{"formula": "GdOSi", "sg": "C2/m, no. 12", "case": "+2% strain along the [11-20] axis, no transverse cell relaxation", "xc": "HSE06", "calculated band gap [eV]": 0.9}